DFT results

| Compound | Space group | Case | Theory | Result |
|---|---|---|---|---|
| NaErO2 | R-3m | - | HLE16 | maximum site-projected spin moment 2.414 Bohr magnetons |
| RhZnSb | F-43m | (110) facet, 12.8 Å thin film | DFT (PBEsol) | electronic density of states near the Fermi level (within about 0.2 eV) 0.542 states/eV per atom |